Simulation summary

We ran r2SCAN-D4//ωB97X-D3(BJ) on gaseous Ni(CH3NC(CH3)NCH2)(Me-amd) (Me-amd: N,N'-dimethylacetamidinate) (remark: spin-contaminated) and found that its energy of the quartet relative to the doublet is 43.7 kJ/mol. We ran r2SCAN-D4//ωB97X-D3(BJ) on gaseous Rh(CH3S)F5 (remark: spin-contaminated; a ground state's spin is unsure; a species has a lower, rearranged form) and found that its energy of the quartet relative to the doublet is -4.0 kJ/mol.